## monoclinic ZrO2 (P2_1/c), arsenic-for-oxygen substitution, charge 0, spin 1/2, on the O site with 3 Zr at a mean 2.09 Å, about C1 symmetry, nucleus: Zr with 6 O at 2.07 to 2.29 Å and 1 As at 2.53 Å, 2.53 Å from the atom with the most spin
PBEsol on HSE06 geometries results
remark: this charge is never the stable one; the isotropic part is numerically unsure by about 3 MHz; the isotropic part lacks core polarization
isotropic hyperfine parameter a for zirconium-91: -45.3 MHz

## HfZrO4 (Pc), defect pair of an aluminum-for-zirconium substitution and the oxygen vacancy, polar orthorhombic phase, Hf and Zr in alternate (001) planes, charge +2, spin 1/2, on the O site with 2 Hf and 2 Zr at a mean 2.19 Å, about C1 symmetry, nucleus: Zr with 7 O at 2.04 to 2.29 Å, 3.69 Å from the atom with the most spin
r²SCAN on HSE06 geometries results
remark: the isotropic part is numerically unsure by about 3 MHz; the isotropic part lacks core polarization; in a test radical the isotropic part was over 25% off the all-electron value
isotropic hyperfine parameter a for zirconium-91: 3.87 MHz